Simulation summary

[rev-vdW-DF2] the reaction CH2NH* → CH2* + NH* on Si-terminated Mo5Si3(110) (remark: this method missed its lab check; a much lower path may exist): activation energy from the adsorbed reactant = 1.68 eV, transition-state energy referenced to the vapor-phase reactant = -0.59 eV